Task: estimate the HSE06 on r2SCAN geometries result for an O vacancy (charge +1; the missing O was bonded to 3 In; nearest metals In at 2.0 Å, In at 2.0 Å, In at 2.3 Å, Zn at 3.4 Å and Zn at 3.5 Å) in amorphous In-Zn oxide (In:Zn = 5:1) (remark: not checked against measurements; a learned potential made the glass; it may ionize in a larger cell; this form is never the stable one in HSE06).
Answer: overall ESR hyperfine broadening from In, Ga and H nuclei (standard deviation σ) 320.3 mT, overall ESR hyperfine broadening from In, Ga and H nuclei (standard deviation σ, single dominant nucleus excluded) 59.8 mT and effective fraction of the ~170-atom cell over which the spin is delocalised (participation ratio) 0.055

Task: estimate the ωB97M-V/C-PCM//B3LYP-D4 result for the aqueous cleavage of the Si-C bond of Si(OH)3-CH2OH (a cluster model of a low-k film, as made or after a plasma) by acid hydrolysis with H3O⁺ (3 further explicit waters, etchant at 1 mol/L, dissociative path) (remark: this method missed its lab check; probably too high, as the hydronium must stay beside the bond).
Answer: Δ‡G at 25 °C (greatest increase from the reactants or any preceding local minimum) 183.4 kJ mol⁻¹ and common logarithm of the transition-state theory (TST) rate per bond per second in 1 molar etchant at 25 °C -19.3